Simulation summary

formula, space group, functional, result, measured
SrPd3Al2, P6/mmm, DFT-r2SCAN, crystal density 6.91 g/cc; cohesive energy 4.40 eV/atom; Fermi-level density of states 0.22 per eV per atom, -
WReO5(OH), "Pm, #6", DFT-r2SCAN, formation energy from the elements -1.83 eV/atom, -
Bi2O3, P-421c, DFT-PBE, crystal density 8.25 g/cc; decomposition energy (negative if stable) 16 meV/atom; cohesive energy 4.06 eV/atom, "density = 9.14 g/cm³ (β, tetragonal); Bi2O3 (P21/c): cohesive energy = 1735.6 kJ/mol (298 K, enthalpy of atomisation at 298.15 K)"
Si3O4BrCl3, "C2, #5", DD-r2SCANH with spin-orbit coupling, theoretical band gap 9.34 eV, -